DFT results

compound, symmetry, method, theoretical energy gap [eV]
K12SiTe3F10, #47, HSE06, 3.32